Computed values

Calculations on ScN (Fm-3m) (in tension along [100], other stresses relaxed) with r2SCAN meta-GGA (remark: not checked against measurements; approximate; only a few wavevectors were tested) yield an ideal strength (true stress, limited by phonon instability) of 12.9 GPa and a tensile engineering strain at first instability of 4.6 %.